{"compound": "oxidation of the Si–Si bond in the silicon cluster model Si(SiH3)F2-SiH3 by HO2⁻ in aqueous solution", "system": "1 extra explicit H2O, 1 M etchant, multistep oxidation", "method": "ωB97M-V/C-PCM//B3LYP-D4", "remark": "this method missed its lab check; with so few waters the separated reactants lie too high, so the etchant seems too reactive", "free energy of the pre-reaction complex with respect to the isolated reactants at 25 °C [kJ/mol]": 13.6, "ΔG(INT1, adduct) at 25 °C relative to separated reactants [kJ/mol]": -7.8, "relative free energy of the second TS (reference: separated reactants), new Si–O bond forming as an Si–O bond breaks, 25 °C [kJ/mol]": -6.8, "ΔG_rel of the 2nd intermediate vs. free reactants (uncleaved bond), 25 °C [kJ/mol]": -24.3, "Gibbs energy of the third transition state relative to the separated reactants (Si-O forms and Si-O breaks, 25 °C) [kJ/mol]": -14.7, "Gibbs free energy of the third intermediate (adduct) relative to the separated reactants at 25 °C [kJ/mol]": -76.1}
{"compound": "breaking of the Ti-O bond by H3PO4(aq) in titanium silicate modeled as the cluster Ti(OSiH3)2(OH)-OSiH3", "system": "3 additional explicit waters, etchant concentration 1 mol/L, via initial coordination of the entering group to the metal", "method": "ωB97M-V/SMD//B3LYP-D4", "remark": "this method missed its lab check; includes the metal's uptake of water; the metal may hold too few waters; forms with a further bridge, which can be much lower, were left out", "free energy of the pre-reaction complex with respect to the isolated reactants at 25 °C [kJ/mol]": -4.1, "Gibbs free energy change at 25 °C from the separated reactants to transition state 1 (Ti-O bond-forming step) [kJ/mol]": 30.6, "G_rel of the 1st intermediate (intact bond, new metal-bound group other than H2O, T = 25 °C, referenced to separated reactants) [kJ/mol]": -28.6, "Gibbs energy of the 2nd intermediate with respect to the infinitely separated reactants at 25 °C (bond retained, new group other than water coordinated to the metal) [kJ/mol]": -8.0, "ΔG_PC relative to isolated reactants (T = 25 °C) [kJ/mol]": -3.2}
{"compound": "the aqueous cleavage of the Ti-N bond of Ti(OH)3-NHTi(OH)3 (a cluster model of the oxidised surface of a nitride of Ti) by HF2⁻ with NH4⁺", "system": "3 further explicit waters, etchant at 1 mol/L, its parts already together, a path on which the metal first binds the new group", "method": "r²SCAN-D4/SMD//B3LYP-D4", "remark": "this method missed its lab check; includes the metal's uptake of water; the metal may hold too few waters; forms with a further bridge, which can be much lower, were left out", "free energy of the pre-reaction complex with respect to the isolated reactants at 25 °C [kJ/mol]": -30.7, "Gibbs free energy change at 25 °C from the separated reactants to transition state 1 (Ti-F bond-forming step) [kJ/mol]": -19.5, "G_rel of the 1st intermediate (intact bond, new metal-bound group other than H2O, T = 25 °C, referenced to separated reactants) [kJ/mol]": -70.1, "Gibbs free energy of TS2 (Ti–F bond formation) relative to the separated reactants at 25 °C [kJ/mol]": -46.9, "Gibbs energy of the 2nd intermediate with respect to the infinitely separated reactants at 25 °C (bond retained, new group other than water coordinated to the metal) [kJ/mol]": -86.7, "ΔG_PC relative to isolated reactants (T = 25 °C) [kJ/mol]": -148.6}
{"compound": "aqueous Si-Ge scission with OH⁻ as the etching species (SiH2(GeH3)-GeH3 cluster for SiGe)", "system": "1 further explicit water, etchant at 1 mol/L, associative path", "method": "LC-ωPBE-D3(BJ)/SMD//B3LYP-D4", "remark": "this method missed its lab check; with so few waters the separated reactants lie too high, so the etchant seems too reactive", "free energy of the pre-reaction complex with respect to the isolated reactants at 25 °C [kJ/mol]": 26.2, "Gibbs free energy change at 25 °C from the separated reactants to transition state 1 (Si-O bond-forming step) [kJ/mol]": 44.7, "ΔG(INT1, adduct) at 25 °C relative to separated reactants [kJ/mol]": 9.4, "Gibbs free energy of TS2 (Si–Ge bond cleavage) relative to the separated reactants at 25 °C [kJ/mol]": 31.6, "ΔG of the second intermediate vs. separated reactants (bond broken, new group bound to the center, 25 °C) [kJ/mol]": 3.0, "ΔG(TS3, H transfer) vs. separated reactants at 25 °C [kJ/mol]": 11.5}
{"compound": "the aqueous cleavage of the Si-O bond of Si(CH3)(OH)2-OSiH3 (a cluster model of a low-k organosilicate) by acid hydrolysis with H3O⁺", "system": "no further explicit waters, etchant at 1 mol/L, associative path", "method": "ωB97M-V/C-PCM//B3LYP-D4", "remark": "this method missed its lab check; with so few waters the separated reactants lie too high, so the etchant seems too reactive", "free energy of the pre-reaction complex with respect to the isolated reactants at 25 °C [kJ/mol]": -18.0, "Gibbs free energy change at 25 °C from the separated reactants to transition state 1 (Si-O bond-forming step) [kJ/mol]": 37.3, "ΔG(INT) vs. separated reactants (adduct, 25 °C) [kJ/mol]": 31.1, "Gibbs free energy of TS2 (Si–O bond cleavage) relative to the separated reactants at 25 °C [kJ/mol]": 36.2, "ΔG_PC relative to isolated reactants (T = 25 °C) [kJ/mol]": 3.0}
{"compound": "cleavage of the Ge–Ge bond in Ge(GeH3)(OH)2-GeH3 (Ge cluster model) by HF in aqueous solution", "system": "2 extra explicit H2O, [etchant] = 1 M, direct route, no adduct", "method": "ωB97M-V/C-PCM//B3LYP-D4", "remark": "this method missed its lab check", "free energy of the pre-reaction complex with respect to the isolated reactants at 25 °C [kJ/mol]": 16.7, "Gibbs free energy of TS1 relative to the separated reactants (Ge-F formation, Ge-Ge cleavage, 2 H transfers) at 25 °C [kJ/mol]": 149.8, "G(intermediate) − G(separated reactants) at 25 °C (bond broken, new group on the center) [kJ/mol]": 138.5, "ΔG_PC relative to isolated reactants (T = 25 °C) [kJ/mol]": 1.5}
{"compound": "rupture of the Si–N linkage of Si(OH)3–NHSi(OH)3 (a molecular model of silicon nitride) by H3PO4 and H3O⁺ acting together in water", "system": "1 M pre-complexed etchant, +3 explicit H2O, associative route", "method": "PBE0-D3(BJ)/SMD//B3LYP-D4", "remark": "this method missed its lab check", "free energy of the pre-reaction complex with respect to the isolated reactants at 25 °C [kJ/mol]": 5.6, "Gibbs free energy change at 25 °C from the separated reactants to transition state 1 (Si-O bond-forming step) [kJ/mol]": 42.1, "ΔG(INT) vs. separated reactants (adduct, 25 °C) [kJ/mol]": -1.1, "Gibbs free energy of TS2 (Si–N bond cleavage) relative to the separated reactants at 25 °C [kJ/mol]": 14.9, "ΔG_PC relative to isolated reactants (T = 25 °C) [kJ/mol]": -58.9}
{"compound": "aqueous cleavage of the Si-Si bond of SiH(OSiH3)2-SiH3 (a cluster model of silicon's native oxide) by acid hydrolysis with H3O⁺", "system": "3 extra explicit H2O, [etchant] = 1 M, direct route, no adduct", "method": "ωB97M-V/SMD//B3LYP-D4", "remark": "this method missed its lab check; probably too high, as the hydronium must stay beside the bond", "free energy of the pre-reaction complex with respect to the isolated reactants at 25 °C [kJ/mol]": 44.5, "ΔG‡ relative to separated reactants (Si-O forming, Si-Si breaking, 2 H transfers, 25 °C) [kJ/mol]": 158.8, "ΔG_PC relative to isolated reactants (T = 25 °C) [kJ/mol]": -75.9}
{"compound": "H3PO4-assisted attack of water on SiF3-OHf(OH)3 (a cluster representing hafnium silicate) that breaks the Si–O bond in aqueous solution", "system": "1 M etchant, 3 more waters treated explicitly, associative channel", "method": "PBE0-D3(BJ)/SMD//B3LYP-D4", "remark": "this method missed its lab check; includes the metal's uptake of water; the metal may hold too few waters; forms with a further bridge, which can be much lower, were left out", "free energy of the pre-reaction complex with respect to the isolated reactants at 25 °C [kJ/mol]": -37.0, "free energy of activation from the separated reactants to the first transition state at 25 °C (Si–O bond formation with 2 hydrogen transfers) [kJ/mol]": -18.1, "ΔG(INT1, adduct) at 25 °C relative to separated reactants [kJ/mol]": -41.6, "relative free energy at 25 °C of the adduct formed as the second intermediate, with the sum of the isolated reactants set to zero [kJ/mol]": -21.8, "G_rel of the 3rd TS (Si-O bond-forming step, T = 25 °C, zero at separated reactants) [kJ/mol]": -4.6, "Gibbs free energy of the third intermediate (adduct) relative to the separated reactants at 25 °C [kJ/mol]": -24.2}
{"compound": "cleavage by aqueous HF of the Hf–N bond in a HfF3-NH2 cluster modeling the oxidized surface of hafnium nitride", "system": "3 additional explicit waters, etchant concentration 1 mol/L, via initial coordination of the entering group to the metal", "method": "PBE0-D3(BJ)/SMD//B3LYP-D4", "remark": "this method missed its lab check; includes the metal's uptake of water; the metal may hold too few waters", "free energy of the pre-reaction complex with respect to the isolated reactants at 25 °C [kJ/mol]": -146.1, "ΔG_TS1 referenced to the separate reactants (Hf–F bond making and H transfer, T = 25 °C) [kJ/mol]": -93.5, "Gibbs free energy of the intermediate (bond intact, new non-water ligand on the metal) relative to the separated reactants at 25 °C [kJ/mol]": -179.0, "Gibbs free energy of TS2 (Hf–N bond cleavage) relative to the separated reactants at 25 °C [kJ/mol]": -127.5, "ΔG_PC relative to isolated reactants (T = 25 °C) [kJ/mol]": -186.2}
{"compound": "aqueous cleavage of the Si-C bond of SiF3-C≡CH (a cluster model of a low-k film, as made or after a plasma) by water", "system": "model with 3 extra explicit waters, reacting associatively in pure water", "method": "LC-ωPBE-D3(BJ)/SMD//B3LYP-D4", "remark": "this method missed its lab check", "free energy of the pre-reaction complex with respect to the isolated reactants at 25 °C [kJ/mol]": 20.8, "ΔG(INT1, adduct) at 25 °C relative to separated reactants [kJ/mol]": -0.9, "relative free energy at 25 °C of the adduct formed as the second intermediate, with the sum of the isolated reactants set to zero [kJ/mol]": -5.4, "Gibbs energy of the third transition state relative to the separated reactants (Si-C breaks and 2 H transfers, 25 °C) [kJ/mol]": 78.7, "ΔG_PC relative to isolated reactants (T = 25 °C) [kJ/mol]": -54.4}
{"compound": "rupture of the Mo–O linkage of MoO2(OH)-OMoO2OH (a molecular model of MoO3) in water on attack by HO2⁻ (whose O–O linkage stays intact)", "system": "3 additional explicit waters, etchant concentration 1 mol/L, via initial coordination of the entering group to the metal", "method": "LC-ωPBE-D3(BJ)/SMD//B3LYP-D4", "remark": "this method missed its lab check; includes the metal's uptake of water; the metal may hold too few waters; forms with a further bridge, which can be much lower, were left out", "free energy of the pre-reaction complex with respect to the isolated reactants at 25 °C [kJ/mol]": -82.6, "G_rel of the 1st intermediate (intact bond, new metal-bound group other than H2O, T = 25 °C, referenced to separated reactants) [kJ/mol]": -75.9, "ΔG(separated reactants → TS2) at 25 °C (H transfer) [kJ/mol]": -65.3, "Gibbs energy of the 2nd intermediate with respect to the infinitely separated reactants at 25 °C (bond retained, new group other than water coordinated to the metal) [kJ/mol]": -98.5, "ΔG(TS3, Mo–O cleavage) vs. separated reactants at 25 °C [kJ/mol]": -43.0}
{"compound": "aqueous oxidation of Si(OSiH3)(OH)2-CH3 (low-k organosilicate cluster model) at its Si-C bond by peracetic acid (PAA)", "system": "3 additional explicit water molecules, 1 M etchant, stepwise oxidation", "method": "ωB97M-V/SMD//B3LYP-D4", "remark": "this method missed its lab check", "free energy of the pre-reaction complex with respect to the isolated reactants at 25 °C [kJ/mol]": 18.2, "free energy of activation from the separated reactants to the first transition state at 25 °C (Si–O bond formation with 4 hydrogen transfers) [kJ/mol]": 103.4, "ΔG(INT) vs. separated reactants (adduct, 25 °C) [kJ/mol]": 61.5, "ΔG_PC relative to isolated reactants (T = 25 °C) [kJ/mol]": -319.8}
{"compound": "aqueous cleavage of the Si-C bond of SiH-CH2 at a corner of the cage Si4(CH2)6, whose other corners bear H (a cluster model of SiC) by water", "system": "model with 3 extra explicit waters, reacting associatively in pure water", "method": "LC-ωPBE-D3(BJ)/SMD//B3LYP-D4", "remark": "this method missed its lab check", "free energy of the pre-reaction complex with respect to the isolated reactants at 25 °C [kJ/mol]": 20.5, "ΔG(INT) vs. separated reactants (adduct, 25 °C) [kJ/mol]": 190.6, "free energy of the second transition state (Si–C bond breaking and hydrogen transfer) relative to the isolated reactants at 25 °C [kJ/mol]": 226.3, "ΔG_PC relative to isolated reactants (T = 25 °C) [kJ/mol]": -39.6}
{"compound": "Zn-Se bond breaking by HF(aq) in ZnSe modeled as a Zn(OH)(H2O)2-SeH cluster", "system": "3 additional explicit waters, etchant concentration 1 mol/L, via initial coordination of the entering group to the metal", "method": "PBE0-D3(BJ)/SMD//B3LYP-D4", "remark": "this method missed its lab check; includes the metal's uptake of water; the metal may hold too few waters", "free energy of the pre-reaction complex with respect to the isolated reactants at 25 °C [kJ/mol]": -40.4, "Gibbs free energy change at 25 °C from the separated reactants to transition state 1 (Zn-F bond-forming step) [kJ/mol]": -6.2, "Gibbs free energy of the intermediate (bond intact, new non-water ligand on the metal) relative to the separated reactants at 25 °C [kJ/mol]": -43.4, "Gibbs free energy of TS2 (Zn–Se bond cleavage) relative to the separated reactants at 25 °C [kJ/mol]": 15.8, "ΔG_PC relative to isolated reactants (T = 25 °C) [kJ/mol]": 7.2}
{"compound": "cluster-model (Si10, H-capped, (100)-like) edge Si(OH)F-Si bond under oxidation by H2O2 with F⁻ in aqueous solution", "system": "3 extra explicit H2O, preassociated etchant at 1 mol/L, multistep oxidation", "method": "PBE0-D3(BJ)/SMD//B3LYP-D4", "remark": "this method missed its lab check", "free energy of the pre-reaction complex with respect to the isolated reactants at 25 °C [kJ/mol]": 1.6, "free energy of activation from the separated reactants to the first transition state at 25 °C (Si–O bond formation with 2 hydrogen transfers) [kJ/mol]": 37.1, "ΔG(INT) vs. separated reactants (adduct, 25 °C) [kJ/mol]": 21.8, "G(TS2) − G(separated reactants) at 25 °C (TS2: Si–O formation, Si–Si and O–O cleavage, 3 H transfers) [kJ/mol]": 32.3, "ΔG_PC relative to isolated reactants (T = 25 °C) [kJ/mol]": -488.6}
{"compound": "water-induced Si–O bond scission of Si(OH)3-OH in aqueous medium", "system": "model with 4 extra explicit waters, reacting associatively in pure water", "method": "LC-ωPBE-D3(BJ)/SMD//B3LYP-D4", "remark": "this method missed its lab check", "free energy of the pre-reaction complex with respect to the isolated reactants at 25 °C [kJ/mol]": 18.1, "ΔG(INT1, adduct) at 25 °C relative to separated reactants [kJ/mol]": 86.6, "relative free energy at 25 °C of the adduct formed as the second intermediate, with the sum of the isolated reactants set to zero [kJ/mol]": 60.6, "ΔG(TS3, Si–O cleavage) vs. separated reactants at 25 °C [kJ/mol]": 67.3, "ΔG_PC relative to isolated reactants (T = 25 °C) [kJ/mol]": 14.2}
{"compound": "the aqueous cleavage of the Zn-O bond of Zn(OH)(H2O)2-OIn(OH)2(H2O) (a cluster model of an oxide of In, Ga, Zn or Sn, such as IGZO or ITO) by water", "system": "3 further explicit waters, in pure water, hydrolysis", "method": "PBE0-D3(BJ)/SMD//B3LYP-D4", "remark": "this method missed its lab check; includes the metal's uptake of water; the metal may hold too few waters; forms with a further bridge, which can be much lower, were left out", "free energy of the pre-reaction complex with respect to the isolated reactants at 25 °C [kJ/mol]": -13.7, "ΔG_PC relative to isolated reactants (T = 25 °C) [kJ/mol]": 7.8}
{"compound": "Si-C bond scission in Si(OH)F2-CH3 (low-k SiCOH cluster model) by aqueous F⁻ in the presence of NH4⁺", "system": "1 M pre-complexed etchant, +3 explicit H2O, associative route", "method": "PBE0-D3(BJ)/SMD//B3LYP-D4", "remark": "this method missed its lab check", "free energy of the pre-reaction complex with respect to the isolated reactants at 25 °C [kJ/mol]": 10.7, "Gibbs free energy change at 25 °C from the separated reactants to transition state 1 (Si-F bond-forming step) [kJ/mol]": 36.2, "ΔG(INT1, adduct) at 25 °C relative to separated reactants [kJ/mol]": 16.0, "Gibbs free energy of TS2 (Si–O bond formation and 2 H transfers) relative to the separated reactants at 25 °C [kJ/mol]": 133.1, "relative free energy at 25 °C of the adduct formed as the second intermediate, with the sum of the isolated reactants set to zero [kJ/mol]": 121.2, "ΔG(TS3, 2 H transfers) vs. separated reactants at 25 °C [kJ/mol]": 132.6}
{"compound": "the aqueous cleavage of the Al-N bond of Al(OH)2(H2O)-NH2 (a cluster model of AlN) by HF", "system": "3 further explicit waters, etchant at 1 mol/L, a path on which the metal first binds the new group", "method": "DLPNO-CCSD(T)/CBS//B3LYP-D4 plus ωB97M-V/SMD solvation", "remark": "this method missed its lab check; includes the metal's uptake of water; the metal may hold too few waters", "free energy of the pre-reaction complex with respect to the isolated reactants at 25 °C [kJ/mol]": 5.3, "ΔG_TS1 referenced to the separate reactants (Al–F bond making and H transfer, T = 25 °C) [kJ/mol]": 29.2, "Gibbs free energy of the intermediate (bond intact, new non-water ligand on the metal) relative to the separated reactants at 25 °C [kJ/mol]": -34.4, "Gibbs free energy of TS2 (Al–N bond cleavage) relative to the separated reactants at 25 °C [kJ/mol]": 0.5, "ΔG_PC relative to isolated reactants (T = 25 °C) [kJ/mol]": -46.0}
{"compound": "aqueous-phase Si–O bond breaking by HF in the Si(OH)3-OC2H5 cluster modelling deposited SiO2", "system": "1 M etchant, 3 more waters treated explicitly, associative channel", "method": "r²SCAN-D4/SMD//B3LYP-D4", "remark": "this method missed its lab check", "free energy of the pre-reaction complex with respect to the isolated reactants at 25 °C [kJ/mol]": 8.4, "Gibbs free energy change at 25 °C from the separated reactants to transition state 1 (Si-F bond-forming step) [kJ/mol]": 58.4, "ΔG(INT1, adduct) at 25 °C relative to separated reactants [kJ/mol]": 40.5, "relative free energy at 25 °C of the adduct formed as the second intermediate, with the sum of the isolated reactants set to zero [kJ/mol]": 16.0, "ΔG(TS3, Si–O cleavage) vs. separated reactants at 25 °C [kJ/mol]": 21.0, "ΔG_PC relative to isolated reactants (T = 25 °C) [kJ/mol]": -10.0}
{"compound": "aqueous Zr-O scission with HF2⁻ as the etching species (Zr(OH)3-OZr(OH)3 cluster for ZrO2)", "system": "6 additional explicit waters, etchant concentration 1 mol/L, via initial coordination of the entering group to the metal", "method": "ωB97M-V/C-PCM//B3LYP-D4", "remark": "this method missed its lab check; includes the metal's uptake of water; the metal may hold too few waters; forms with a further bridge, which can be much lower, were left out", "free energy of the pre-reaction complex with respect to the isolated reactants at 25 °C [kJ/mol]": -146.5, "Gibbs free energy change at 25 °C from the separated reactants to transition state 1 (Zr-F bond-forming step) [kJ/mol]": -122.3, "G_rel of the 1st intermediate (intact bond, new metal-bound group other than H2O, T = 25 °C, referenced to separated reactants) [kJ/mol]": -174.8, "Gibbs free energy of TS2 (Zr–F bond formation) relative to the separated reactants at 25 °C [kJ/mol]": -156.8, "Gibbs energy of the 2nd intermediate with respect to the infinitely separated reactants at 25 °C (bond retained, new group other than water coordinated to the metal) [kJ/mol]": -206.8, "Gibbs energy of the third transition state relative to the separated reactants (Zr-O forms and Zr-O breaks, 25 °C) [kJ/mol]": -152.5}
{"compound": "aqueous-phase hydrolysis of the In-As linkage by H3O⁺ in the In(OH)2(H2O)-AsH2 cluster representing InAs", "system": "microsolvated by 2 additional H2O, c(etchant) = 1 mol/L, bond hydrolysis", "method": "r²SCAN-D4/SMD//B3LYP-D4", "remark": "this method missed its lab check; includes the metal's uptake of water; the metal may hold too few waters", "free energy of the pre-reaction complex with respect to the isolated reactants at 25 °C [kJ/mol]": -52.9, "relative Gibbs energy of transition state 1 with respect to the separated reactants, 3 H transfers, at 25 °C [kJ/mol]": 38.0, "ΔG(intermediate) vs. separated reactants (bond intact, no new ligand on the metal except H2O, 25 °C) [kJ/mol]": -3.4, "Gibbs free energy of TS2 (In–As bond cleavage) relative to the separated reactants at 25 °C [kJ/mol]": 15.0, "ΔG_PC relative to isolated reactants (T = 25 °C) [kJ/mol]": -1.6}
{"compound": "aqueous cleavage of the Si-O bond of Si(OSiH3)2(O⁻)-OSiH3 (a cluster model of SiO2 in an alkali) by OH⁻", "system": "1 M etchant, 3 more waters treated explicitly, associative channel", "method": "PBE0-D3(BJ)/SMD//B3LYP-D4", "remark": "this method missed its lab check; continuum solvation is poor at so high a charge", "free energy of the pre-reaction complex with respect to the isolated reactants at 25 °C [kJ/mol]": 25.5, "ΔG_TS1 referenced to the separate reactants (Si–O bond making and H transfer, T = 25 °C) [kJ/mol]": 81.1, "ΔG(INT) vs. separated reactants (adduct, 25 °C) [kJ/mol]": 39.5, "Gibbs free energy of TS2 (Si–O bond cleavage) relative to the separated reactants at 25 °C [kJ/mol]": 51.0, "ΔG_PC relative to isolated reactants (T = 25 °C) [kJ/mol]": -10.5}
{"compound": "the aqueous cleavage of the Ge-Ge bond of GeH2(GeH3)-GeH3 (a cluster model of germanium) by F⁻", "system": "1 further explicit water, etchant at 1 mol/L, direct path with no adduct", "method": "r²SCAN-D4/SMD//B3LYP-D4", "remark": "this method missed its lab check; with so few waters the separated reactants lie too high, so the etchant seems too reactive", "free energy of the pre-reaction complex with respect to the isolated reactants at 25 °C [kJ/mol]": 23.2, "G(intermediate) − G(separated reactants) at 25 °C (bond broken, new group on the center) [kJ/mol]": 95.2, "G_rel of the second TS (H transfer and Ge–O bond formation, 25 °C, zero at the isolated reactants) [kJ/mol]": 109.6, "ΔG_PC relative to isolated reactants (T = 25 °C) [kJ/mol]": 50.3}
{"compound": "aqueous Si-N scission with HF2⁻ as the etching species (SiF3-NHBH2 cluster for SiBN)", "system": "1 M etchant, 3 more waters treated explicitly, associative channel", "method": "DLPNO-CCSD(T)/CBS//B3LYP-D4 plus ωB97M-V/SMD solvation", "remark": "this method missed its lab check", "free energy of the pre-reaction complex with respect to the isolated reactants at 25 °C [kJ/mol]": 25.6, "ΔG(INT1, adduct) at 25 °C relative to separated reactants [kJ/mol]": -17.0, "relative free energy at 25 °C of the adduct formed as the second intermediate, with the sum of the isolated reactants set to zero [kJ/mol]": 30.5, "ΔG_PC relative to isolated reactants (T = 25 °C) [kJ/mol]": -93.0}
{"compound": "the aqueous cleavage of the Si-Si bond of SiH3-SiH3 (a cluster model of silicon) by HF2⁻", "system": "no further explicit waters, etchant at 1 mol/L, associative path", "method": "ωB97M-V/C-PCM//B3LYP-D4", "remark": "this method missed its lab check; with so few waters the separated reactants lie too high, so the etchant seems too reactive", "free energy of the pre-reaction complex with respect to the isolated reactants at 25 °C [kJ/mol]": 25.1, "Gibbs free energy change at 25 °C from the separated reactants to transition state 1 (Si-F bond-forming step) [kJ/mol]": 68.7, "ΔG(INT) vs. separated reactants (adduct, 25 °C) [kJ/mol]": 51.2, "free energy of the second transition state (Si–Si bond breaking with hydrogen transfer) with respect to the isolated reactants at 25 °C [kJ/mol]": 71.0, "ΔG_PC relative to isolated reactants (T = 25 °C) [kJ/mol]": -93.4}
{"compound": "acidic Ge–N hydrolysis of GeF3-NHGe(OH)3 (oxidized Ge nitride surface cluster) with H3O⁺(aq)", "system": "1 M etchant, 3 more waters treated explicitly, associative channel", "method": "PBE0-D3(BJ)/SMD//B3LYP-D4", "remark": "this method missed its lab check; probably too high, as the hydronium must stay beside the bond", "free energy of the pre-reaction complex with respect to the isolated reactants at 25 °C [kJ/mol]": 25.5, "ΔG(INT1, adduct) at 25 °C relative to separated reactants [kJ/mol]": 21.8, "ΔG(separated reactants → TS2) at 25 °C (H transfer) [kJ/mol]": 18.6, "relative free energy at 25 °C of the adduct formed as the second intermediate, with the sum of the isolated reactants set to zero [kJ/mol]": -3.4, "Gibbs free energy of the third intermediate (adduct) relative to the separated reactants at 25 °C [kJ/mol]": -10.4, "Gibbs energy change from the isolated reactants to the fourth transition state (germanium–oxygen bond formation) at 25 °C [kJ/mol]": 2.1}
{"compound": "the aqueous cleavage of the Si-O bond of Si(OH)3-OSi(OH)2F (a cluster model of SiO2) by acid hydrolysis with H3O⁺", "system": "3 further explicit waters, etchant at 1 mol/L, associative path", "method": "LC-ωPBE-D3(BJ)/SMD//B3LYP-D4", "remark": "this method missed its lab check; probably too high, as the hydronium must stay beside the bond", "free energy of the pre-reaction complex with respect to the isolated reactants at 25 °C [kJ/mol]": 38.4, "ΔG_TS1 referenced to the separate reactants (Si–O bond making and H transfer, T = 25 °C) [kJ/mol]": 69.0, "ΔG(INT1, adduct) at 25 °C relative to separated reactants [kJ/mol]": 61.0, "free energy of the second transition state (2 hydrogen transfers) with respect to the isolated reactants at 25 °C [kJ/mol]": 87.1, "relative free energy at 25 °C of the adduct formed as the second intermediate, with the sum of the isolated reactants set to zero [kJ/mol]": 86.9, "ΔG_PC relative to isolated reactants (T = 25 °C) [kJ/mol]": 55.2}
{"compound": "hydrolysis of the Si-Si bond in Si(SiH3)(OH)2-SiH3 (a cluster model of silicon) in aqueous solution", "system": "1 extra explicit H2O, pure water with no added etchant, stepwise via adduct", "method": "DLPNO-CCSD(T)/CBS//B3LYP-D4 plus ωB97M-V/SMD solvation", "remark": "this method missed its lab check", "free energy of the pre-reaction complex with respect to the isolated reactants at 25 °C [kJ/mol]": 14.4, "free energy of activation from the separated reactants to the first transition state at 25 °C (Si–O bond formation with 2 hydrogen transfers) [kJ/mol]": 124.0, "ΔG(INT) vs. separated reactants (adduct, 25 °C) [kJ/mol]": 106.6, "free energy of the second transition state (Si–Si bond breaking with hydrogen transfer) with respect to the isolated reactants at 25 °C [kJ/mol]": 126.3, "ΔG_PC relative to isolated reactants (T = 25 °C) [kJ/mol]": -90.2}
{"compound": "aqueous HF/H3O⁺ cleavage of the Ge-F bond in Ge(OH)3-F", "system": "1 M pre-complexed etchant, +3 explicit H2O, associative route", "method": "ωB97M-V/SMD//B3LYP-D4", "remark": "this method missed its lab check", "free energy of the pre-reaction complex with respect to the isolated reactants at 25 °C [kJ/mol]": 24.4, "ΔG_TS1 referenced to the separate reactants (Ge–F bond making and H transfer, T = 25 °C) [kJ/mol]": 33.0, "ΔG(INT) vs. separated reactants (adduct, 25 °C) [kJ/mol]": 7.8, "free-energy change from the separated reactants to the second transition state (Ge–F bond scission accompanied by hydrogen transfer) at 25 °C [kJ/mol]": 30.0, "ΔG_PC relative to isolated reactants (T = 25 °C) [kJ/mol]": 25.8}
{"compound": "the aqueous cleavage of the Y-O bond of YF2(H2O)-OY(OH)2(H2O) (a cluster model of Y2O3) by HF with H3O⁺", "system": "3 further explicit waters, etchant at 1 mol/L, its parts already together, a path on which the metal first binds the new group", "method": "PBE0-D3(BJ)/SMD//B3LYP-D4", "remark": "this method missed its lab check; includes the metal's uptake of water; the metal may hold too few waters; forms with a further bridge, which can be much lower, were left out", "free energy of the pre-reaction complex with respect to the isolated reactants at 25 °C [kJ/mol]": -170.5}